Relaxed structures from a DFT study of H on N's site at the threading mixed (a+c) dislocation in AlN (P63mc)

They can include metastable forms and reference structures, such as a clean host or a free molecule. Learned potentials proposed many of the starting structures, and made any amorphous part.

The defect in the dipole's cell (Al336HN335), relaxed in r2SCAN:
672
Lattice="18.421 -18.8895 1.8583 18.7425 18.8895 -2.6399 0 0 9.9566" pbc="T T T"
N 22.888 11.656 -1.53
N 16.674 11.792 -1.457
Al 27.477 7.239 -1.381
N 19.818 11.713 -1.407
Al 25.93 9.852 -1.253
N 21.572 14.38 -1.254
N 15.302 14.627 -1.262
Al 13.469 9.965 -1.205
N 18.492 14.447 -1.21
Al 24.433 7.199 -1.069
Al 26.072 4.56 -1.031
Al 15.099 7.217 -1.025
Al 22.87 9.869 -0.988
Al 24.459 12.518 -1.002
Al 18.249 7.225 -0.895
Al 21.363 7.203 -0.91
Al 16.63 9.943 -0.949
Al 19.776 9.903 -0.885
Al 15.081 12.715 -0.907
N 20.422 17.112 -0.928
N 17.356 17.211 -0.867
Al 27.907 1.992 -0.79
Al 16.828 4.524 -0.815
Al 19.954 4.523 -0.781
Al 23.037 4.514 -0.846
Al 18.293 12.623 -0.765
Al 21.406 12.572 -0.801
Al 24.844 1.837 -0.69
Al 34.533 1.076 -0.572
Al 31.351 1.263 -0.617
Al 18.674 1.825 -0.596
Al 21.761 1.819 -0.622
Al 32.824 -1.289 -0.525
Al 29.557 -0.594 -0.468
Al 20.106 15.299 -0.531
Al 17.026 15.396 -0.51
Al 26.629 -0.833 -0.44
N 31.927 4.738 -0.218
Al 18.964 18.042 -0.199
Al 28.51 -3.536 -0.091
Al 9.444 0.454 -0.07
Al 33.421 3.729 -0.032
N 7.092 4.402 -0.02
Al 6.562 0.779 0.067
Al 3.511 0.874 0.092
Al 13.169 -3.679 0.238
Al 30.256 -6.141 0.343
N 8.819 7.07 0.267
Al 5.432 3.535 0.396
N 28.969 4.668 0.378
N 10.366 9.855 0.377
N 10.372 4.261 0.46
N 27.433 7.252 0.502
N 8.715 -4.67 0.646
Al 8.621 3.429 0.595
N 11.959 7.109 0.614
N 25.891 9.879 0.632
Al 11.756 -6.371 0.721
Al 7.182 6.193 0.683
N 13.509 9.961 0.712
N 7.165 -7.28 0.807
Al 30.564 3.956 0.753
N 24.413 7.204 0.818
N 13.674 4.413 0.942
N 26.059 4.548 0.851
Al 29.012 6.416 0.94
N 15.118 7.205 0.888
N 22.847 9.885 0.904
N 24.41 12.559 0.885
Al 10.244 -9.019 0.996
Al 10.269 -3.875 1.009
N 23.046 4.503 1.048
Al 10.357 6.117 1.01
N 18.262 7.219 1.009
N 21.362 7.202 0.986
N 16.653 9.944 0.956
N 19.774 9.91 1.015
N 15.163 12.748 0.987
N 27.945 1.945 1.095
N 16.85 4.504 1.093
N 19.971 4.51 1.12
Al 11.921 8.971 1.134
Al 27.464 9.007 1.066
N 18.29 12.637 1.14
N 21.375 12.598 1.096
Al 8.737 -6.418 1.218
N 5.827 -4.58 1.185
N 32.765 -1.472 1.249
N 24.87 1.814 1.209
N 34.539 1.105 1.324
N 31.431 1.354 1.273
N 12.499 1.613 1.319
N 15.601 1.768 1.299
N 18.695 1.807 1.306
N 21.784 1.802 1.279
Al 25.981 6.336 1.327
Al 13.479 11.819 1.269
N 29.576 -0.579 1.388
Al 27.636 3.739 1.413
Al 13.55 6.261 1.389
Al 15.057 9.036 1.431
Al 24.405 8.977 1.386
N 20.085 15.335 1.367
N 17.093 15.411 1.377
N 7.801 -1.972 1.51
N 20.507 -0.904 1.507
N 23.585 -0.904 1.478
N 26.654 -0.856 1.456
Al 12.157 3.442 1.523
Al 22.926 6.301 1.548
N 4.744 -1.836 1.629
N 11.317 -1.332 1.632
N 14.344 -0.991 1.628
N 17.426 -0.912 1.553
Al 24.618 3.623 1.639
Al 16.705 6.323 1.581
Al 19.833 6.315 1.628
Al 18.211 9.02 1.579
Al 21.327 8.988 1.562
Al 22.911 11.646 1.559
Al 16.681 11.735 1.604
N 22.325 -14.391 1.722
Al 7.389 -3.752 1.744
N 19.216 -3.608 1.734
N 22.296 -3.618 1.692
N 25.389 -3.605 1.72
Al 32.29 -3.287 1.721
Al 15.317 3.588 1.7
Al 21.547 3.61 1.741
Al 19.829 11.686 1.671
N 18.928 18.081 1.696
N 19.218 -14.326 1.755
N 28.491 -3.528 1.816
Al 34.394 -0.686 1.806
N 9.415 0.484 1.792
Al 26.475 0.978 1.849
Al 18.446 3.619 1.761
N 33.402 3.794 1.833
Al 21.584 14.353 1.835
N 16.161 -14.259 1.93
N 24.066 -11.751 1.913
N 20.926 -11.686 1.875
N 22.527 -9.028 1.909
N 20.911 -6.316 1.85
N 24.02 -6.334 1.858
N 16.157 -3.628 1.857
Al 31.316 -0.491 1.911
Al 23.367 0.912 1.912
Al 29.562 1.374 1.911
Al 18.546 14.4 1.888
Al 15.543 14.486 1.859
Al 18.863 -17.953 2.002
N 17.832 -11.636 1.994
N 25.662 -9.058 2.002
N 19.416 -8.988 1.956
N 17.826 -6.3 1.955
N 27.146 -6.307 1.976
Al 4.411 -3.644 2.006
N 6.569 0.818 1.956
Al 14.124 0.839 1.999
N 3.526 0.902 1.99
Al 17.191 0.904 1.975
Al 20.274 0.909 1.954
N 16.337 -8.966 2.142
N 13.143 -3.756 2.103
Al 22.08 -1.802 2.148
Al 25.168 -1.777 2.137
Al 28.266 -1.686 2.127
Al 33.046 2.025 2.092
Al 20.738 -15.288 2.241
N 14.766 -6.335 2.19
Al 19.002 -1.797 2.189
Al 11.175 0.523 2.174
Al 20.419 17.084 2.154
Al 17.381 17.164 2.229
Al 17.678 -15.225 2.342
N 14.777 -11.58 2.277
N 30.291 -6.241 2.278
Al 20.779 -4.507 2.349
Al 23.87 -4.512 2.342
Al 15.937 -1.818 2.274
Al 9.49 -1.488 2.341
Al 6.36 -1.017 2.296
N 5.453 3.57 2.303
Al 22.464 -12.62 2.425
Al 17.721 -4.499 2.443
Al 26.991 -4.466 2.415
Al 12.896 -1.966 2.395
Al 3.275 -0.916 2.371
Al 19.37 -12.569 2.471
Al 20.966 -9.902 2.505
Al 24.078 -9.946 2.525
N 13.259 -8.965 2.47
Al 19.383 -7.196 2.514
Al 22.472 -7.22 2.46
Al 25.594 -7.227 2.524
N 8.64 3.437 2.489
N 30.441 3.68 2.516
Al 17.889 -9.87 2.63
N 11.705 -6.339 2.599
Al 30.17 -4.337 2.565
N 7.207 6.211 2.591
Al 16.314 -12.519 2.675
N 11.722 -11.589 2.706
Al 27.214 -9.981 2.695
Al 16.332 -7.192 2.698
Al 28.727 -7.183 2.725
Al 14.707 -4.547 2.655
Al 8.2 1.595 2.654
Al 5.124 1.744 2.674
Al 2.051 1.816 2.7
N 10.142 -3.657 2.779
N 28.967 6.333 2.821
Al 14.837 -9.835 2.903
N 10.195 -8.994 2.878
Al 31.965 4.61 2.871
N 10.411 6.116 2.933
N 27.421 8.967 2.949
Al 13.286 -7.202 3.024
Al 7.096 4.368 3.044
Al 13.31 -12.437 3.094
N 8.682 -6.363 3.096
Al 11.699 -4.552 3.111
N 11.961 8.951 3.052
N 25.932 6.298 3.213
N 13.543 11.786 3.187
Al 11.78 -9.846 3.292
N 27.549 3.654 3.284
N 13.58 6.243 3.299
Al 8.79 7.067 3.329
N 15.085 9.023 3.344
N 24.367 8.96 3.275
N 12.137 3.45 3.415
N 22.888 6.278 3.443
Al 10.341 9.87 3.439
N 22.89 11.655 3.449
Al 10.256 -7.249 3.467
N 24.559 3.583 3.533
Al 10.408 4.288 3.542
Al 29.138 4.573 3.522
N 16.705 6.307 3.487
N 19.812 6.298 3.529
N 18.215 9.015 3.483
N 21.307 8.985 3.458
N 16.704 11.735 3.521
N 7.29 -3.664 3.609
N 32.687 -3.133 3.565
N 15.297 3.566 3.607
N 21.502 3.58 3.641
Al 27.494 7.215 3.598
N 19.825 11.706 3.572
N 34.401 -0.612 3.662
N 18.414 3.594 3.665
Al 11.937 7.12 3.673
Al 25.936 9.844 3.726
N 15.361 14.432 3.736
N 21.57 14.379 3.73
Al 8.84 -4.628 3.764
N 31.382 -0.475 3.76
N 23.317 0.874 3.813
N 26.419 0.929 3.754
N 29.494 1.256 3.777
Al 13.476 9.947 3.768
N 18.484 14.435 3.793
N 18.874 -17.921 3.904
Al 7.217 -7.264 3.906
N 4.35 -3.596 3.896
N 14.097 0.802 3.895
N 17.156 0.869 3.874
N 20.231 0.876 3.855
Al 26.083 4.561 3.948
Al 24.438 7.198 3.91
N 22.046 -1.834 4.049
N 25.148 -1.814 4.04
N 28.271 -1.721 4.033
N 11.155 0.552 4.048
N 33.045 2.078 3.968
Al 13.649 4.455 4.003
Al 15.1 7.208 3.953
Al 16.644 9.913 4.025
Al 22.873 9.868 3.99
Al 24.461 12.516 3.976
N 20.752 -15.261 4.142
N 18.962 -1.831 4.087
Al 23.04 4.513 4.132
Al 18.254 7.216 4.084
Al 21.365 7.201 4.068
Al 19.78 9.897 4.093
Al 15.131 12.635 4.06
N 20.411 17.108 4.054
N 17.327 17.169 4.13
N 17.681 -15.194 4.233
N 20.75 -4.531 4.247
N 23.862 -4.535 4.246
N 15.896 -1.859 4.169
N 9.431 -1.379 4.241
Al 32.842 -1.429 4.196
N 6.302 -0.961 4.197
Al 27.883 1.995 4.212
Al 16.829 4.52 4.163
Al 19.956 4.52 4.198
Al 18.293 12.607 4.207
Al 21.406 12.57 4.178
N 22.472 -12.599 4.326
Al 5.85 -4.603 4.284
N 17.676 -4.53 4.336
N 27.023 -4.489 4.329
N 12.875 -2.023 4.273
N 3.224 -0.869 4.269
Al 31.359 1.337 4.317
Al 24.841 1.836 4.286
N 19.365 -12.549 4.365
N 20.956 -9.896 4.403
N 24.084 -9.942 4.431
N 19.354 -7.207 4.409
N 22.459 -7.229 4.362
N 25.601 -7.239 4.437
Al 29.62 -0.539 4.437
Al 34.536 1.088 4.443
Al 12.501 1.68 4.389
Al 15.585 1.798 4.374
Al 18.674 1.823 4.382
Al 21.762 1.817 4.357
Al 16.938 15.34 4.441
Al 20.089 15.295 4.443
N 17.863 -9.865 4.521
N 14.643 -4.585 4.538
Al 26.655 -0.83 4.53
N 8.149 1.66 4.544
Al 17.404 -16.988 4.643
N 16.295 -12.498 4.56
N 27.238 -9.989 4.61
N 16.284 -7.21 4.586
N 28.757 -7.201 4.644
N 30.276 -4.37 4.6
Al 7.752 -2.046 4.611
Al 17.412 -0.889 4.631
Al 20.49 -0.887 4.584
Al 23.573 -0.886 4.555
N 5.083 1.79 4.572
N 2.008 1.856 4.598
Al 4.723 -1.867 4.709
Al 11.289 -1.212 4.729
Al 14.332 -0.949 4.705
N 31.85 4.674 4.734
Al 19.256 -14.352 4.842
Al 22.348 -14.415 4.798
N 14.789 -9.854 4.789
Al 19.207 -3.592 4.814
Al 22.288 -3.603 4.767
Al 25.399 -3.586 4.785
Al 18.931 18.025 4.771
N 13.226 -7.235 4.907
Al 20.906 -6.304 4.929
Al 24.009 -6.32 4.932
Al 16.157 -3.603 4.944
Al 28.572 -3.514 4.876
Al 9.445 0.454 4.909
Al 33.405 3.748 4.941
Al 16.216 -14.289 5.025
N 13.249 -12.494 4.966
Al 24.061 -11.758 4.984
Al 20.94 -11.694 4.955
Al 19.426 -8.985 5.038
Al 22.522 -9.023 4.985
Al 17.83 -6.29 5.04
Al 27.136 -6.285 5.05
N 11.61 -4.635 4.979
Al 6.564 0.78 5.046
N 7.092 4.403 4.958
Al 17.864 -11.647 5.08
Al 25.645 -9.05 5.071
Al 3.515 0.875 5.072
N 11.731 -9.882 5.174
Al 16.358 -8.969 5.234
Al 13.169 -3.681 5.217
N 8.819 7.069 5.244
N 10.196 -7.285 5.346
Al 14.785 -6.317 5.286
Al 30.282 -6.212 5.303
Al 32.024 -3.604 5.292
N 10.366 9.85 5.349
Al 14.819 -11.619 5.383
Al 5.432 3.536 5.375
N 10.371 4.26 5.438
N 29.057 4.552 5.391
N 27.453 7.217 5.474
Al 13.299 -8.983 5.565
N 8.716 -4.673 5.624
Al 8.621 3.428 5.574
N 11.959 7.106 5.591
N 25.898 9.867 5.61
Al 11.756 -6.374 5.7
Al 7.182 6.192 5.661
N 13.507 9.954 5.691
Al 11.783 -11.629 5.812
N 7.167 -7.285 5.787
N 26.08 4.53 5.831
N 24.422 7.197 5.798
Al 30.626 3.689 5.88
N 13.674 4.411 5.921
Al 29.034 6.342 5.899
N 15.118 7.201 5.867
N 16.651 9.931 5.937
N 22.849 9.884 5.883
N 24.409 12.555 5.864
Al 10.249 -9.027 5.978
Al 10.269 -3.879 5.989
N 23.051 4.501 6.026
Al 10.356 6.115 5.989
N 18.264 7.216 5.989
N 21.365 7.201 5.965
Al 27.472 8.981 6.037
N 19.771 9.911 5.994
N 15.134 12.706 5.998
N 32.709 -1.653 6.067
N 31.254 1.768 6.124
N 27.943 1.888 6.107
N 16.85 4.502 6.072
N 19.973 4.509 6.099
Al 11.918 8.963 6.114
N 18.27 12.634 6.118
N 21.368 12.599 6.075
Al 8.739 -6.422 6.197
N 5.826 -4.582 6.165
N 24.866 1.808 6.187
N 29.627 -0.637 6.335
N 34.463 1.069 6.343
N 12.498 1.612 6.297
N 15.601 1.767 6.277
N 18.695 1.806 6.285
N 21.784 1.801 6.257
Al 25.994 6.321 6.305
Al 13.452 11.794 6.273
N 20.044 15.336 6.343
N 26.657 -0.864 6.429
Al 27.656 3.697 6.393
Al 13.549 6.259 6.368
Al 15.053 9.029 6.413
Al 24.408 8.973 6.363
N 16.948 15.394 6.359
N 17.373 -16.941 6.542
N 7.8 -1.974 6.489
N 17.426 -0.913 6.531
N 20.507 -0.904 6.484
N 23.586 -0.905 6.454
Al 12.156 3.441 6.502
Al 22.93 6.299 6.525
Al 21.327 8.989 6.54
Al 22.908 11.647 6.537
N 4.74 -1.837 6.609
N 11.316 -1.333 6.611
N 14.344 -0.992 6.607
Al 24.624 3.619 6.616
Al 16.705 6.321 6.56
Al 19.835 6.314 6.607
Al 18.212 9.016 6.56
Al 16.684 11.707 6.595
Al 19.822 11.689 6.649
N 22.326 -14.389 6.701
N 19.219 -14.321 6.736
Al 7.388 -3.754 6.723
N 19.217 -3.608 6.711
N 22.3 -3.618 6.669
N 25.399 -3.607 6.688
Al 34.269 -0.779 6.704
Al 15.317 3.587 6.678
Al 18.447 3.618 6.739
Al 21.549 3.61 6.719
N 18.899 18.073 6.668
N 20.912 -6.316 6.829
N 24.024 -6.334 6.837
N 16.157 -3.629 6.836
N 28.517 -3.533 6.774
N 9.414 0.483 6.77
Al 26.458 0.964 6.837
N 33.382 3.827 6.823
Al 18.499 14.402 6.846
Al 21.563 14.356 6.81
N 16.157 -14.248 6.911
N 24.066 -11.75 6.892
N 20.926 -11.684 6.854
N 19.415 -8.988 6.934
N 22.527 -9.027 6.887
N 17.824 -6.302 6.933
Al 31.28 -0.99 6.933
N 6.566 0.817 6.935
Al 20.273 0.909 6.932
Al 23.363 0.911 6.891
Al 29.571 1.237 6.863
Al 15.533 14.339 6.866
Al 18.868 -17.95 6.986
N 17.83 -11.634 6.971
N 25.663 -9.058 6.98
N 27.156 -6.306 6.961
H 31.396 -3.669 7.005
Al 4.407 -3.645 6.986
Al 14.123 0.838 6.978
N 3.519 0.9 6.97
Al 17.191 0.903 6.953
Al 32.958 2.059 7.043
N 16.33 -8.972 7.122
N 13.141 -3.757 7.082
Al 22.079 -1.802 7.125
Al 25.163 -1.782 7.112
Al 28.242 -1.694 7.101
Al 20.402 17.086 7.128
Al 20.738 -15.285 7.22
N 14.763 -6.338 7.169
N 30.311 -6.282 7.202
Al 19.002 -1.798 7.167
Al 11.174 0.523 7.153
Al 17.356 17.164 7.194
Al 17.676 -15.217 7.323
N 14.759 -11.599 7.264
Al 20.78 -4.507 7.327
Al 23.872 -4.512 7.319
Al 15.937 -1.819 7.252
Al 9.489 -1.488 7.319
Al 6.357 -1.018 7.274
Al 3.265 -0.919 7.348
N 5.45 3.568 7.281
Al 19.369 -12.566 7.449
Al 22.464 -12.619 7.403
N 13.252 -8.971 7.447
Al 22.473 -7.22 7.439
Al 17.72 -4.501 7.421
Al 26.98 -4.464 7.401
Al 12.895 -1.967 7.374
Al 20.966 -9.901 7.483
Al 24.079 -9.945 7.504
Al 19.383 -7.196 7.492
Al 25.596 -7.228 7.507
N 8.639 3.436 7.467
Al 17.887 -9.869 7.608
N 11.703 -6.342 7.578
Al 14.706 -4.548 7.633
Al 30.003 -4.472 7.627
Al 8.198 1.594 7.632
N 7.206 6.208 7.569
Al 16.312 -12.515 7.657
N 11.716 -11.603 7.685
Al 27.213 -9.984 7.674
Al 16.33 -7.196 7.676
Al 28.729 -7.2 7.718
Al 5.119 1.743 7.652
Al 2.037 1.811 7.675
N 30.439 3.8 7.674
N 10.139 -3.66 7.759
N 28.942 6.383 7.779
Al 14.827 -9.846 7.881
N 10.196 -9.002 7.857
Al 31.969 4.692 7.877
N 10.411 6.115 7.911
N 27.413 8.981 7.923
Al 13.284 -7.207 8.002
Al 7.095 4.367 8.022
N 11.961 8.951 8.031
Al 13.281 -12.495 8.057
N 8.681 -6.366 8.075
Al 11.698 -4.554 8.09
N 25.929 6.298 8.194
N 13.513 11.813 8.187
Al 11.778 -9.861 8.273
N 27.536 3.646 8.26
N 13.581 6.245 8.278
Al 8.789 7.064 8.308
N 15.08 9.038 8.323
N 24.365 8.961 8.253
Al 10.255 -7.255 8.445
N 12.138 3.45 8.394
N 22.884 6.278 8.421
N 21.303 8.988 8.436
Al 10.339 9.868 8.422
N 24.553 3.581 8.509
Al 10.409 4.289 8.521
Al 29.066 4.655 8.479
N 16.703 6.312 8.465
N 19.808 6.303 8.508
N 18.203 9.033 8.463
N 7.284 -3.666 8.587
N 34.312 -0.695 8.613
N 15.297 3.567 8.585
N 18.413 3.596 8.643
N 21.499 3.582 8.619
Al 8.836 -4.631 8.742
N 31.325 -0.685 8.732
N 26.424 0.926 8.738
Al 11.938 7.122 8.652
N 20.23 0.877 8.833
N 23.317 0.875 8.793
N 29.535 1.19 8.758
N 18.852 -17.933 8.885
Al 7.218 -7.271 8.882
N 4.337 -3.598 8.876
N 14.097 0.804 8.873
N 17.155 0.871 8.852
N 32.996 2.031 8.936
N 22.038 -1.834 9.026
N 25.127 -1.814 9.015
N 28.222 -1.734 8.998
N 11.154 0.553 9.027
Al 13.649 4.457 8.982
N 20.746 -15.265 9.121
N 15.895 -1.858 9.147
N 18.959 -1.83 9.065
N 17.667 -15.204 9.214
N 20.743 -4.531 9.225
N 23.839 -4.536 9.222
N 9.43 -1.379 9.219
N 6.297 -0.962 9.175
N 3.212 -0.872 9.247
N 19.364 -12.553 9.343
N 22.471 -12.601 9.304
N 22.456 -7.232 9.34
Al 5.843 -4.604 9.262
N 17.674 -4.529 9.313
N 26.95 -4.49 9.305
N 12.875 -2.022 9.251
N 20.955 -9.898 9.381
N 24.083 -9.945 9.409
N 19.354 -7.207 9.387
N 25.593 -7.245 9.415
N 30.003 -4.49 9.429
Al 12.5 1.68 9.367
Al 15.585 1.799 9.352
N 16.298 -12.492 9.542
N 17.865 -9.863 9.499
N 14.643 -4.582 9.516
Al 23.562 -0.885 9.535
N 8.147 1.659 9.522
N 5.08 1.789 9.549
Al 17.367 -17.007 9.609
N 27.235 -9.996 9.588
N 16.286 -7.205 9.563
N 28.748 -7.225 9.629
Al 7.749 -2.047 9.588
Al 17.411 -0.888 9.61
Al 20.486 -0.886 9.563
N 2.002 1.853 9.573
Al 22.277 -3.602 9.746
Al 4.716 -1.867 9.686
Al 11.289 -1.212 9.707
Al 14.332 -0.948 9.683
Al 19.248 -14.358 9.818
Al 22.344 -14.418 9.775
N 14.794 -9.837 9.764
Al 19.204 -3.591 9.792
Al 25.365 -3.586 9.772
N 13.253 -12.449 9.935
Al 20.939 -11.697 9.933
N 13.227 -7.228 9.885
Al 20.905 -6.304 9.907
Al 24.006 -6.32 9.909
Al 16.157 -3.601 9.922
Al 16.213 -14.284 10.002
Al 24.06 -11.76 9.962
Al 25.644 -9.053 10.049
Al 19.427 -8.984 10.016
Al 22.522 -9.024 9.963
Al 17.832 -6.287 10.017
Al 27.131 -6.285 10.02
N 11.611 -4.632 9.957
Al 17.868 -11.645 10.06
N 11.73 -9.865 10.154
Al 16.362 -8.962 10.21
Al 14.825 -11.597 10.349
N 10.194 -7.278 10.324
Al 14.787 -6.314 10.263
Al 13.3 -8.975 10.542
Al 11.773 -11.611 10.779
N 17.361 -16.958 11.502
